{"formula": "cubic diamond (C)", "case": "defect pair of the H interstitial and a substitutional Sn dopant (Hᵢ–Sn_C), charge state +1", "xc": "r²SCAN", "remark": "such values missed their lab check", "C 1s binding energy shift relative to defect-free bulk in the initial-state approximation (single atom 0.5 Å from the defect centre) [eV]": 0.67, "C 1s ΔBE (initial state, defective minus perfect crystal, 2-atom average at 1.6 Å from the defect center) [eV]": 1.59, "C 1s binding energy shift relative to defect-free bulk in the initial-state approximation (single atom 1.7 Å from the defect centre) [eV]": 1.58, "C 1s ΔBE (initial state, defective minus perfect crystal, 3-atom average at 2.6 Å from the defect center) [eV]": 1.12, "C 1s ΔBE (initial state, defective minus perfect crystal, 3-atom average at 2.8 Å from the defect center) [eV]": -0.37, "initial-state C 1s BE shift vs. pristine bulk (one atom at 3.0 Å from the defect center, lower-valued of 2 distinct environments there) [eV]": 0.80}
{"formula": "4H-SiC", "sg": "P6₃mc, #186", "case": "defect pair of the O interstitial and the N interstitial (Oᵢ–Nᵢ), 4H polytype, +1 charge state, C site with 4 Si neighbors at 1.89 Å", "xc": "r²SCAN", "remark": "such values missed their lab check", "C 1s ΔBE (initial state, defective minus perfect crystal, 2-atom average at 3.4 Å from the defect center) [eV]": 0.30, "C 1s binding energy shift relative to defect-free bulk in the initial-state approximation (single atom 3.9 Å from the defect centre) [eV]": 0.68}